Within DFT-r2SCAN, C5Nb2Ta3 (Immm) (under biaxial strain of +2.25% in the (010) plane) is found to have a longest distance from Nb to its first shell of neighbours of 2.306 Å and a strain normal to the (010) plane of -0.722 %.
MnO4TiV (Cm) (under biaxial strain of +1.6% in the (010) plane) was studied in DFT-PBEsol, where its longest distance from O to its first shell of neighbours equals 2.136 Å and its strain normal to the (010) plane equals -1.190 %.
LaW2SiGeC (P4mm) was studied in DFT-PBEsol, where its density of states within about 0.2 eV of the Fermi level equals 0.418 states/eV per atom, its shear modulus (Hill average) equals 114.8 GPa, its Young's modulus (Hill average) equals 285.5 GPa, its elastic constant C11 equals 428.2 GPa, its elastic constant C12 equals 80.24 GPa and its elastic constant C13 equals 94.33 GPa.
In2GaAs3 (P-4m2) was studied in DFT-HSE06, where its formation energy equals -0.37 eV per atom.